With r²SCAN+rVV10, we obtain for a Pca2_1 ZrO2 (001) slab in vacuum (6 cation layers) (c as the polar axis, each termination takes up 2 NH3 per cell of area 27 Å², terminations named for their as-cleaved polarity) (remark: not checked against measurements; the film left that phase as it relaxed, and what it became depends on the search) a change from the bulk in the spacing between cation layers 5 and 6 (counted from the polarization's positive face) of -10.0 %.